Q: What does transition-state theory on rev-vdW-DF2//r²SCAN+rVV10 give for the reaction O-SiH2(NHtBu)* + H2O2 → O-SiH(NHtBu)(OH)* + H2O (oxidant's insertion; following O-H* + SiH2(NHtBu)2 → O-SiH2(NHtBu)* + tBuNH2; the grafted Si is bonded to one O of the surface) on α-cristobalite SiO₂(101) surface with 4.9 single silanol groups/nm² (1.63 nm² cell) (remark: not checked against measurements)?
A: The log_10 r for barrier crossing from the gas phase (r in s⁻¹ per unoccupied site, p = 1 Torr, T = 100 °C) is -2.6, the log_10 r for barrier crossing from the gas phase (r in s⁻¹ per unoccupied site, p = 1 Torr, T = 200 °C) is -1.8, the log_10 r for barrier crossing from the gas phase (r in s⁻¹ per unoccupied site, p = 1 Torr, T = 300 °C) is -1.3, the log_10 r for barrier crossing from the gas phase (r in s⁻¹ per unoccupied site, p = 1 Torr, T = 400 °C) is -0.9, the log10(k/s⁻¹) from the adsorbed state at 100 °C is -0.7 and the log10(k/s⁻¹) from the adsorbed state at 200 °C is 2.0.

Task: estimate the HSE06 ΔSCF on r²SCAN+rVV10 geometries result for a surface Al atom (bonded to 3 N, and to Cl of the adsorbate; 0.1 Å below the adsorbate-free surface's top heavy atom) beside intact adsorbed Cl2 on AlN(101̄0) (clean surface) (coverage 1.08 per nm²) (remark: its lab check passed, but had no case like this; at best metastable, as a reacted form is lower).
Answer: EB(Al 2p3/2) − EB(substrate Al 2p3/2) 0.89 eV

Task: estimate the r²SCAN result for N-doped InP (F-43m, 6.1×10²⁰ cm⁻³, 3.12% of P sites substituted) (periodic array of neutral dopants, at the undoped r2SCAN+rVV10 lattice, no spin-orbit coupling) (remark: the same calculation in HSE06 missed its lab check).
Answer: calculated shift in bandgap energy from the undoped to the doped crystal (host-like band edges) -0.375 eV

Task: estimate the r²SCAN result for O vacancy near the amorphous HfO₂/amorphous Al₂O₃ interface (5.0 Å into the amorphous Al2O3 from interface 1, at a site bonded to 3 Al) (remark: one site in one model; includes a wider rearrangement of the stack; a lower state of another sort isn't counted; not converged with the cell's size; an unsure charge correction; a lower structure may be missing; the same calculation in HSE06 missed its lab check).
Answer: effective correlation energy U_eff at charge state +1 -0.52 eV

Task: estimate the PBEsol on HSE06 geometries result for the complex formed by S at the P position and an In vacancy defect in zinc-blende indium monophosphide (F4̄3m) (charge 0, spin 1, about Cs symmetry, nucleus: P with 4 In at 2.56 Å, 4.05 Å from the atom with the most spin, mean of 2 alike) (remark: the ground state is unsure).
Answer: integrated spin magnetization in the atom's Voronoi volume 0.051 electrons

Q: What does HSE06 give for an O vacancy in amorphous Ga-Sn-Zn oxide (Ga:Sn:Zn = 1:2:4) (mean over 4 sites with 1 Sn + 3 Zn around the O site, Fermi level at the conduction band minimum, against ½O2) (remark: a learned potential made the glass; not checked against measurements)?
A: The formation energy at charge +2 is 3.18 eV.

Q: What does r²SCAN give for a Zn atom (with a share of the trapped electrons; neighbours O at 1.89, 2.04 and 2.07 Å; nearest metal In at 2.56 Å; 2.62 Å from the defect) at interstitial H (charge -1; as a hydroxyl; nearest metals Zn at 2.6 Å, Zn at 2.7 Å, In at 2.7 Å, Ga at 3.0 Å and Zn at 3.2 Å) in a-InGaZnO (In:Ga:Zn = 2:1:2) (remark: a learned potential made the glass; it may ionize in a larger cell; metals trap two of the electrons, and in HSE06 such forms are almost never as stable as charge +1; includes a lasting rearrangement of the glass)?
A: The ns(defect) − ns(no defect) within the same atom's sphere is 0.05.

Q: What does LC-ωPBE-D3(BJ)/SMD//B3LYP-D4 with no outer waters give for the aqueous conversion of [Ca(C2HO4)(H2O)6]⁺ (dodecahedral, singlet, ligand bound by 2 carboxyl O, protonated at carboxyl O) to [Ca(C2HO4)(H2O)7]⁺ (dodecahedral, singlet, ligand bound by 1 carboxyl O, protonated at carboxyl O) (balanced by liquid water; ligand, in any protonation state: oxalate) (remark: not checked against measurements)?
A: The ΔG°(25 °C) is 14.7 kJ mol⁻¹.

Q: What does r²SCAN give for oxygen segregated at the Cu(001)∥TiN(001) coincidence interface (substituting for Cu 0.8 Å from the interface plane, one solute atom per 0.83 nm², matched at 13:9 surface cells, rotated by 33.7°, TiN strained by 1.5% and 1.5%) (remark: not checked against measurements; an idealized interface, with no sites tried inside the TiN; may depend strongly on the coverage)?
A: The solute trapping energy relative to an interstitial site in bulk Cu, negative if trapped is -2.01 eV.

Q: What does r²SCAN give for a near-interface Ge vacancy in SiO₂/Si₀.₇₅Ge₀.₂₅(110) (Si₀.₇₅Ge₀.₂₅ pseudomorphic to Si) (6.8 Å into the Si0.75Ge0.25 from interface 1, at a site bonded to 1 Ge + 3 Si) (remark: one site in one model; a nearby site is lower; a lower state of another sort isn't counted; the same calculation in HSE06 missed its lab check)?
A: The trap energy ET − EV for the 0/-1 transition, with respect to the Si₀.₇₅Ge₀.₂₅ valence band is 0.27 eV and the trap energy ET − EV for the -1/-2 transition, with respect to the Si₀.₇₅Ge₀.₂₅ valence band is 0.33 eV.

Q: What does G0W0@ωB97X-D3(BJ)//ωB97X-D3(BJ) give for gaseous In(O)Me (name: methyloxoindium) (remark: not checked against measurements)?
A: The ionization energy of occupied level 2, counted from the highest, degenerate levels grouped is 10.1 eV, the ionization energy of occupied level 3, counted from the highest, degenerate levels grouped is 13.1 eV, the ionization energy of occupied level 4, counted from the highest, degenerate levels grouped is 15.2 eV, the ionization energy of occupied level 5, counted from the highest, degenerate levels grouped is 22.5 eV, the ionization energy of occupied level 6, counted from the highest, degenerate levels grouped is 23.7 eV and the ionization energy of occupied level 7, counted from the highest, degenerate levels grouped is 25.1 eV.

Task: estimate the r²SCAN with HSE06 band edges result for Pb at the Zn position in ordered Mg₀.₅Zn₀.₅O (Pmc2₁) (an ordered alloy) (remark: spin-orbit coupling matters here, and is left out; an unsure finite-size correction; the host's gap may be too narrow).
Answer: E(2+/+) - E_VBM 1.35 eV and E_CBM - E(2+/+) 2.51 eV

Q: What does RPBE//r²SCAN+rVV10 give for the reaction O-H* + (O)2Zr(NEtMe)2* → (O)3Zr(NEtMe)* + HNEtMe (later ligand exchange; following O-H* + Zr(NEtMe)4 → O-Zr(NEtMe)3* + HNEtMe and then O-H* + O-Zr(NEtMe)3* → (O)2Zr(NEtMe)2* + HNEtMe; the grafted Zr is bonded to four O of the surface) on hydroxylated ZrO₂(1̄11) of the monoclinic phase, with 4.5 bridging OH groups per nm² (1.33 nm² cell) (remark: not checked against measurements; the initial surface has a lower form)?
A: The reaction energy to the separated products, at the best site found is -0.95 eV.

Q: What does r²SCAN-D4/SMD//B3LYP-D4 give for the aqueous cleavage of the Ti-N bond of Ti(OH)3-NHTi(OH)3 (a cluster model of the oxidised surface of a nitride of Ti) by oxalic acid (3 further explicit waters, etchant at 1 mol/L, a path on which the metal first binds the new group) (remark: this method missed its lab check; the change with temperature is unreliable; the metal has fewer neighbors than in many solids, so may react far more easily than its film; the metal may hold too few waters; ωB97M-V's barriers on metals are below measured ones; forms with a further bridge, which can be much lower, were left out)?
A: The log10 of the Eyring rate constant per bond (s⁻¹) at 80 °C and 1 M etchant is 7.9.

Task: estimate the r²SCAN with HSE06 band edges result for Mo at an interstitial site in ordered In₀.₅Al₀.₅P (P4̄m2) (remark: a lower state may be missing; less sure for a partly filled d or f shell; a charge may not be stable; an unsure finite-size correction).
Answer: E(3+/2+) - E_VBM 0.12 eV and E_CBM - E(3+/2+) 2.15 eV

Task: estimate the LAK on r²SCAN geometries result for P63mc AlN containing 1.3×10²¹ cm⁻³ of C_Al substitutional defects (2.78% of Al sites) (periodic array of neutral dopants, at the undoped r2SCAN lattice, site symmetry m, no spin-orbit coupling) (remark: not checked against measurements).
Answer: ΔE_VBM (doped minus undoped, host cores aligned) 0.048 eV, unfolded weight at the valence band edge Ev 80 %, C-projected weight of the valence-band edge 0.1 % and valence band edge spin splitting (minority minus majority) 0.004 eV

Task: estimate the transition-state theory on HSE06-D3(BJ)//r²SCAN+rVV10 result for the ligand transfer F* + BCl3 → Cl* + BFCl2, which hands Cl to the added Zn atom (originally bonded to 5 F) on (110) surface of ZnF₂ with one extra ZnF₂ unit (1.65 nm² cell) (remark: r2SCAN+rVV10 missed its lab check on barriers; the products lie above the transition state).
Answer: log10(k/s⁻¹) from the adsorbed state at 150 °C 11.1, log10(k/s⁻¹) from the adsorbed state at 250 °C 11.5 and log10(k/s⁻¹) from the adsorbed state at 350 °C 11.8

Q: What does r²SCAN give for Sc-for-Al substitution at the Al₃Sc(111)‖w-AlN(0001̄) (N-terminated) coincidence interface (most stable site, one antisite atom per 1.16 nm², matched at 4:13 surface cells, rotated by 13.9°, AlN strained by 3.2% and 3.2%) (remark: an idealized interface, with no sites tried inside the AlN)?
A: The minimum Sc-N separation at the Sc antisite is 2.11 Å, the minimum Sc-Al separation at the Sc antisite is 2.76 Å, the QTAIM charge of the Sc antisite atom is 1.35 e, the Hirshfeld spin moment of the Sc antisite atom is 0.00 Bohr magnetons and the volume of the Voronoi polyhedron around the Sc antisite atom is 19.9 Å3.

Task: estimate the (RPA+rSE)@PBEsol//r²SCAN+rVV10 result for the reaction O(surface) + H2S(g) → S(surface) + H2O(g) on initially bare bixbyite Y2O3(111), after replacing 6.2 O per nm² by S (1.94 nm² cell) (remark: not checked against measurements; a rebuilt layer, which a real surface needn't reach; rSE may overbind here).
Answer: mean reaction energy between zero coverage and this coverage 0.30 eV

Q: What does HSE06 give for Ta on Ga's site in wurtzite GaN (P63mc) (charge +1, spin 1/2, about Cs symmetry, nucleus: Ga with 4 N at 1.94 to 1.98 Å, 3.28 Å from the atom with the most spin, mean of 2 alike)?
A: The CQ(⁶⁹Ga) is 11.8 MHz, the quadrupolar asymmetry parameter ηQ is 0.14, the integrated spin magnetization in the atom's Voronoi volume is 0.007 electrons, the local s-channel spin population (PAW-sphere projection) is 0.002 electrons, the spin-up minus spin-down p occupation in the atom's PAW sphere is 0.003 electrons and the atomic d spin population ρd (PAW sphere) is 0.001 electrons.

Task: estimate the r²SCAN result for Ge,Ce co-doped antipolar orthorhombic Pbca ZrO₂ with 6.25% Ge and 6.25% Ce on the cation sites (stress-free, one quasi-random Zr28Ge2Ce2O64 cell) (remark: not checked against measurements).
Answer: pseudocubic short-axis length 5.063 Å, intermediate pseudocubic lattice parameter 5.107 Å and pseudocubic long-axis length 5.260 Å

Q: What does TASK on r²SCAN geometries give for BP (space group F-43m) doped with Sn to 2.7×10²¹ cm⁻³ (6.25% substitution of B) (periodic array of neutral dopants, at the undoped r2SCAN lattice, no spin-orbit coupling) (remark: not checked against measurements)?
A: The rigid-band Fermi level above the CBM of the pristine host at the same electron density is 0.496 eV and the g(EF) of the undoped host in the rigid-band model at equal electron concentration is 8.7e+21 per eV per cm³.

Task: estimate the HISS result for Co at the In position in cubic indium sesquioxide (on the In site with 6 O neighbours at a mean 2.18 Å, net spin 4 μB at charge 0 and 3 μB at charge -1) (remark: the carrier changes its orbital on the way; a real capture probably passes through an excited state; the host also self-traps holes; such barriers missed their lab check, and real ones can be far lower).
Answer: Marcus hole-capture barrier, q = -1 0.34 eV

Q: What does r²SCAN ΔSCF on r²SCAN+rVV10 geometries give for an N atom (bonded to 2 H and N) of intact adsorbed N2H4 on clean (0001) surface of β-Si₃N₄ (coverage 0.67 per nm²) (remark: not checked against measurements; the surface is metastable, as it has a lower form)?
A: The N 1s CLS vs. the N site with 2 H and one N as bonded neighbors in gas-phase N₂H₄ is 0.40 eV, the initial-state N 1s binding energy shift with respect to N bound to 2 H and another N in gaseous N₂H₄ is 1.96 eV and the N 1s final-state shift vs. N with 2 H and one N as nearest neighbors in N₂H₄ vapor is -1.56 eV.

Task: estimate the G0W0@ωB97X-D3(BJ)//ωB97X-D3(BJ) result for gaseous AsCl2(NHMe) (name: dichloro(methylamino)arsine).
Answer: ionization energy of occupied level 7, counted from the highest, degenerate levels grouped 13.7 eV, ionization energy of occupied level 8, counted from the highest, degenerate levels grouped 13.9 eV, ionization energy of occupied level 9, counted from the highest, degenerate levels grouped 15.2 eV, ionization energy of occupied level 10, counted from the highest, degenerate levels grouped 15.6 eV, ionization energy of occupied level 11, counted from the highest, degenerate levels grouped 16.7 eV and ionization energy of occupied level 12, counted from the highest, degenerate levels grouped 19.5 eV

Task: estimate the r²SCAN result for the complex formed by N at the O position and Cu at an interstitial site in α-aluminium oxide (R3̄c) (charge 0).
Answer: Bader effective charge of an individual Al atom at a distance of 1.8 Å from the defect center 2.49 e, average partial charge from Bader analysis of 2 aluminum atoms 2.1 Å away from the defect center 2.50 e, Bader effective charge of an individual O atom at a distance of 2.3 Å from the defect center -1.65 e, average partial charge from Bader analysis of 3 oxygen atoms 2.4 Å away from the defect center -1.65 e, Bader effective charge of an individual Al atom at a distance of 2.7 Å from the defect center 2.51 e and average partial charge from Bader analysis of 2 oxygen atoms 2.8 Å away from the defect center -1.69 e

Q: What does ωB97M-V/C-PCM//B3LYP-D4 give for Si-Si bond cleavage in SiH(SiH₃)F-SiH₃ (a cluster model of silicon) by NH₂O⁻ in aqueous solution (3 further explicit waters, etchant at 1 mol/L, associative path) (remark: this method missed its lab check; the change with temperature is unreliable)?
A: The log10 of the Eyring rate constant per bond (s⁻¹) at 80 °C and 1 M etchant is 5.6.

Task: estimate the LAK on r²SCAN geometries result for AlAs (space group F-43m) doped with S to 1.4×10²¹ cm⁻³ (6.25% substitution of As) (periodic array of neutral dopants, at the undoped r2SCAN lattice, no spin-orbit coupling) (remark: not checked against measurements).
Answer: ΔE_VBM (doped minus undoped, host cores aligned) -0.108 eV, unfolded weight at the valence band edge Ev 93 %, S-projected weight of the valence-band edge 1.5 %, doping-induced conduction band edge shift (aligned at the host cores) -0.062 eV, spectral weight retained by the conduction band edge 97 % and fraction of the conduction band edge state on sulfur 4.8 %

Task: estimate the r²SCAN+rVV10 result for the reaction 1/2 S2(g) → S(surface) on S-covered Ag(111) at a coverage of 6.9 S atoms/nm², starting from the clean surface (0.86 nm² cell) (remark: this method missed its lab check; a rebuilt layer, which a real surface needn't reach).
Answer: mean reaction energy between zero coverage and this coverage -1.34 eV and coverage-averaged reaction energy, 4.6 nm⁻² → this coverage -1.24 eV

Q: What does HSE06 ΔSCF on r²SCAN geometries give for a Ga atom (neighbours O at 1.83, 1.84, 1.99 and 2.26 Å; H at 1.57 Å; nearest metal In at 3.05 Å; 1.57 Å from the defect) at interstitial H (charge -1; as H on metal; nearest metals Ga at 1.6 Å, In at 2.1 Å, Ga at 3.0 Å, Ga at 3.0 Å and Ga at 3.3 Å) in amorphous In-Ga mixed oxide with a molar In-to-Ga ratio of 1:5 (remark: not checked against measurements; a learned potential made the glass; usually not the lowest form at this charge; without the cell's charged background, about 0.2 eV higher per unit of positive charge)?
A: The Ga 2p core-level binding energy shift relative to the Ga average in the defect-free film is -0.56 eV.

Task: estimate the PBEsol result for Pt at the Cu(111)/TaN(0001) coincidence interface with N-terminated WC-type TaN (one solute atom per 0.66 nm², matched at 4:3 surface cells, rotated by 30°, TaN strained by -0.6% and -0.6%) (remark: the same calculation in r2SCAN missed its lab check; an idealized interface, with no sites tried inside the TaN; the fracture surfaces are metastable).
Answer: ΔW_sep per solute atom (Rice-Wang), solute on the Cu fracture surface, negative for embrittlement -0.10 eV

Q: What does HSE06 on r²SCAN+rVV10 geometries give for monoclinic (P21/c) HfO2 with Sn on 6.25% of the cation sites (clamped to the polar phase's (001) plane at 0% biaxial strain, in its own lowest orientation, one quasi-random Hf30Sn2O64 cell) (remark: not checked against measurements)?
A: The calculated band gap (counting any defect levels) is 5.47 eV.